{"compound": "hydroxylated anatase TiO2(001), OH_t density = 4.7 nm⁻² (t = terminal)", "system": "reaction O-H* + ZrCl4 → O-ZrCl3* + HCl (first ligand exchange), 1.28 nm² cell", "method": "r²SCAN+rVV10", "new Zr-O bond length in the product [Å]": 1.94}